Calculated properties

formula & case & functional & remark & result \\
\hline
Co(EtCp)2 adsorbed on Si-terminated CoSi2(111) precovered with 5.4 Cl per nm² & A = 1.49 nm² & rev-vdW-DF2 & includes a transfer of charge that depends on the cell, and is probably overstated & net adsorbate charge (Bader partitioning of the electron density) 0.70 e; ΔWF on adsorption -1.34 eV; highest harmonic wavenumber of the adsorbate 3154 cm⁻¹ \\
Al(C$_{2}$H$_{5}$)$_{3}$(ads) on Al$_{3}$Sc(111) (Al/Sc-terminated, precovered with Cp at 2.5 × 10¹⁴ cm⁻²) & A = 2.03 nm² & rev-vdW-DF2 & the surface itself rearranges & net adsorbate charge (Bader partitioning of the electron density) -0.40 e; ΔWF on adsorption 0.15 eV; highest harmonic wavenumber of the adsorbate 3016 cm⁻¹ \\
SiH3SiH2SiH2 adsorbed on Si-terminated tetragonal MoSi2(112) precovered with 4.0 N(CH3)2 per nm² & 1.24 nm² cell & rev-vdW-DF2 & - & net adsorbate charge (Bader partitioning of the electron density) -0.11 e; ΔWF on adsorption 0.32 eV; highest harmonic wavenumber of the adsorbate 2145 cm⁻¹ \\
CH$_{2}$ on CH$_{3}$-covered, Si-terminated NiSi$_{2}$(111) (CH$_{3}$ coverage 3.5 nm⁻²) & A = 1.15 nm² & rev-vdW-DF2 & - & net adsorbate charge (Bader partitioning of the electron density) -0.90 e; ΔWF on adsorption -0.06 eV; highest harmonic wavenumber of the adsorbate 3053 cm⁻¹ \\
Si$_{3}$H$_{8}$* on Si-terminated tetragonal WSi$_{2}$(112) with F* preadsorbed at 14.5 nm⁻² & A = 1.24 nm² & rev-vdW-DF2 & the surface itself rearranges; the layer rearranges into a lower form than its reference; the layer has a lower arrangement that the search missed; may include a further rebuilding of the surface & net adsorbate charge (Bader partitioning of the electron density) 0.06 e; ΔWF on adsorption -0.06 eV; highest harmonic wavenumber of the adsorbate 2167 cm⁻¹ \\
Ir(hfac)(CO)2 adsorbed on Ir(111) precovered with 4.3 C2H5 per nm² & 1.61 nm² cell, hfac: hexafluoroacetylacetonate & rev-vdW-DF2 & - & net adsorbate charge (Bader partitioning of the electron density) -0.57 e; ΔWF on adsorption 0.23 eV; highest harmonic wavenumber of the adsorbate 3160 cm⁻¹ \\
EtOH adsorbed on α-cristobalite SiO2(101) with 4.9 NH2 per nm² & intact molecule, surface coverage 0.61 nm^-2 & r2SCAN+rVV10 & the surface is metastable, as it has a lower form & Bader net charge on the adsorbed molecule or its fragments -0.03 e; adsorbate-induced shift of the vacuum level 0.39 eV \\
CHOH on PF$_{3}$-precovered Ru(0001) (2.9 PF$_{3}$/nm²) & A = 1.02 nm² & rev-vdW-DF2 & an adsorbed state may be short-lived & net adsorbate charge (Bader partitioning of the electron density) -0.32 e; ΔWF on adsorption -0.27 eV; highest harmonic wavenumber of the adsorbate 3493 cm⁻¹ \\
Rh(cyclo[CCH$_{2}$CH$_{2}$CHCHCH$_{2}$CH$_{2}$CH]) on the Rh(100) surface & - & rev-vdW-DF2 & - & net adsorbate charge (Bader partitioning of the electron density) -0.06 e; adsorption-induced work function change at a coverage of one adsorbate per 1.16 nm² -1.05 eV; highest harmonic wavenumber of the adsorbate 3022 cm⁻¹ \\
Al(CH3)2 adsorbed on Al-terminated RuAl(100) precovered with 2.5 (EtCp) per nm² & 1.61 nm² cell & rev-vdW-DF2 & the layer rearranges into a higher form than its reference, and a lower one may exist; an adsorbed state may be short-lived; the search may have missed a lower arrangement of the layer & net adsorbate charge (Bader partitioning of the electron density) 0.46 e; ΔWF on adsorption 0.12 eV; highest harmonic wavenumber of the adsorbate 3024 cm⁻¹ \\
OH on CH$_{2}$CHCH$_{2}$-precovered Mo(321) (2.7 CH$_{2}$CHCH$_{2}$/nm²) & A = 1.11 nm² & rev-vdW-DF2 & - & net adsorbate charge (Bader partitioning of the electron density) -0.62 e; ΔWF on adsorption 0.01 eV; highest harmonic wavenumber of the adsorbate 3626 cm⁻¹ \\
SiHI2 adsorbed on Co/Si-terminated CoSi(100) precovered with 13.7 Si per nm² & 1.17 nm² cell & rev-vdW-DF2 & - & net adsorbate charge (Bader partitioning of the electron density) -0.18 e; ΔWF on adsorption 0.20 eV; highest harmonic wavenumber of the adsorbate 2134 cm⁻¹ \\
AlH(CH$_{3}$)(ads) on NiAl(110) (Al/Ni-terminated, precovered with Cp at 2.4 × 10¹⁴ cm⁻²) & A = 1.64 nm² & rev-vdW-DF2 & the search may have missed a lower arrangement of the layer & net adsorbate charge (Bader partitioning of the electron density) 0.49 e; ΔWF on adsorption 0.02 eV; highest harmonic wavenumber of the adsorbate 3004 cm⁻¹ \\